Calculated properties

* Ba2CrO4 (I4/mmm, tetragonal): DFT-PBEsol transverse sound velocity vt of the polycrystalline aggregate 2.792 km s⁻¹, Debye temperature from elastic constants 383.6 K